Simulation summary

1. PdO2 [P-3m1]: DD-PBE0 calculated smallest direct gap 2.579 eV
2. InGa₂Al₃As₄Sb₂ [Cm], +1.5% [100] uniaxial strain: DFT-r2SCAN calculated smallest direct gap 0.471 eV
3. ScAlF₆ [Fm3̄m]: DFT-HSE06 calculated smallest direct gap 9.198 eV
4. Hf2N2O [I4/mmm]: v2-sregTM calculated smallest direct gap 2.420 eV